Computed values

r2SCAN meta-GGA gives a Ga atom (with a share of the trapped electrons; neighbours O at 1.85, 1.89 and 1.92 Å; nearest metal In at 2.69 Å; 1.4 Å from the defect) at an O vacancy (charge 0; the missing O was bonded to 3 In and 1 Ga; nearest metals Ga at 1.4 Å, In at 1.8 Å, In at 2.3 Å, In at 2.9 Å and Ga at 3.7 Å) in In-Ga-Zn oxide (amorphous, 3:2:1 metal atomic ratio) (remark: not checked against measurements; a learned potential made the glass; the structure isn't a minimum in HSE06; with the core hole its sign may differ) an initial-state Ga 1s core-level binding energy shift relative to the Ga average in the defect-free film of 0.04 eV and a Ga 1s BE shift (initial state only, same atom, defective minus pristine) of 0.07 eV.
r2SCAN meta-GGA gives a Ga atom (bonded to 4 O; 3.58 Å from the defect) at interstitial H (charge -1; as H on metal; nearest metals Ga at 1.6 Å, Ga at 2.4 Å, Zn at 2.4 Å, Zn at 2.9 Å and In at 3.2 Å) in amorphous In-Ga-Zn oxide (In:Ga:Zn = 5:1:6) (remark: not checked against measurements; a learned potential made the glass; usually not the lowest form at this charge; without the cell's charged background, about 0.2 eV higher per unit of positive charge; with the core hole its sign may differ) an initial-state Ga 1s core-level binding energy shift relative to the Ga average in the defect-free film of 0.22 eV and a Ga 1s BE shift (initial state only, same atom, defective minus pristine) of -0.10 eV.
r2SCAN meta-GGA gives a Ga atom (with a share of the trapped electrons; neighbours O at 1.86, 1.95 and 1.98 Å; nearest metal Ga at 2.45 Å; 1.48 Å from the defect) at an O vacancy (charge 0; the missing O was bonded to 1 In and 2 Ga; nearest metals Ga at 1.4 Å, Ga at 1.5 Å, In at 2.3 Å, In at 3.3 Å and In at 3.7 Å) in amorphous InGaZnO$_{4}$ cooled from the melt at 270 K/ps (remark: not checked against measurements; a learned potential made the glass; includes a lasting rearrangement of the glass; with the core hole its sign may differ) an initial-state Ga 1s core-level binding energy shift relative to the Ga average in the defect-free film of 0.49 eV and a Ga 1s BE shift (initial state only, same atom, defective minus pristine) of 0.78 eV.
r2SCAN meta-GGA predicts that a Ga atom (bonded to 4 O; 2.88 Å from the defect) at interstitial H (charge -1; as H on metal; nearest metals Ga at 1.6 Å, Ga at 1.9 Å, Ga at 2.8 Å, Ga at 2.9 Å and Ga at 2.9 Å) in a-Ga$_{2}$O$_{3}$ (remark: not checked against measurements; a learned potential made the glass; usually not the lowest form at this charge; without the cell's charged background, about 0.2 eV higher per unit of positive charge; with the core hole its sign may differ) has an initial-state Ga 1s core-level binding energy shift relative to the Ga average in the defect-free film of 0.06 eV and a Ga 1s BE shift (initial state only, same atom, defective minus pristine) of -0.26 eV.